Simulation summary

We ran HSE06 ΔSCF on r²SCAN+rVV10 geometries on a surface Zr atom (bonded to 6 O, and to Cl of the adsorbate; 1.6 Å below the adsorbate-free surface's top heavy atom; one of 2 alike) beside reacted SiHCl3 (split into Cl2HSi (on O and Zr) and Cl (on Zr)) on surface-hydroxylated m-ZrO2(-111) (4.5 OH_br/nm²) (coverage 0.75 per nm²) (remark: its lab check passed, but had no case like this; other products may be lower; less sure for a transition metal in a compound) and found that its Zr 3d5/2 binding energy shift relative to the substrate peak is 0.17 eV. We ran r²SCAN ΔSCF on r²SCAN+rVV10 geometries on a Zr atom (in C11H24N3Zr; bonded to 3 N and 5 C, and to O of the surface) of reacted ZrCp(NMe2)3 (turned into C11H24N3Zr (with H from the slab, on O)) on (2×1)-reconstructed Si(100) surface with one Si–OH and one Si–H per dimer, all Si–OH on the same side of the row (coverage 0.85 per nm²) (remark: not checked against measurements; other products may be lower; less sure, as electrons probably drifted into a level that the hole pulls down; less sure for a transition metal in a compound) and found that its core-level Zr 3d5/2 binding-energy shift (relative to Zr bonded to 3 N and 5 C in gaseous ZrCp(NMe2)3) is -0.04 eV and its final-state (screening) part of the Zr 3d5/2 shift (relative to Zr bonded to 3 N and 5 C in gaseous ZrCp(NMe2)3) is -1.12 eV.